Calculated properties

PBEsol predicts that W replacing Ta at a ⟨100⟩ dislocation of edge character in Ta (space group Im-3m, cubic) (Burgers vector b = ⟨100⟩, ξ = ⟨011⟩, glide on (011), linear defect density of 1 per 9.3 Å) has a nearest-neighbor distance of W in the bulk of 2.80 Å and a Löwdin charge of W in the bulk of 0.12 e.
r2SCAN predicts that a-SiOₓ with x = 1.5 and one extra W atom (charge state +3, averaged over the lowest-energy site in each cell) (remark: this method missed its lab check; the glass is a bond-switching model; charge or spin leaves the guest in some cells) has a nearest-neighbour distance from W of 2.22 Å.